First-principles data

formula & space group & method & energy spacing of the two uppermost valence bands [eV] \\
\hline
Na2CuP & Cmcm, No. 63 & r²SCAN & 0.08 \\
C26H32F2S2 & P-1 & r²SCAN+rVV10 & 0.61 \\
C5H4BrNO3 & Pna2_1, No. 33 & r²SCAN+rVV10 & 0.00 \\
FrAgO & I4/mmm, No. 139 & r²SCAN+rVV10 & 0.38 \\
Tl2Al2Sb2O7 & P-3m1, No. 164 & r²SCAN & 0.00 \\
La2InGaSe5 & Cmc21 & r²SCAN+rVV10 & 0.00 \\
PdPtS2 & Pmna, No. 53 & r²SCAN & 0.03 \\
BeIn2Se4 & I-4, No. 82 & r²SCAN+rVV10 & 0.00 \\